Computed values

With LDA, we obtain for Hf2TiV2Se10 in P-3m1 (remark: without LO-TO splitting) a highest zone-center phonon of 314 cm⁻¹.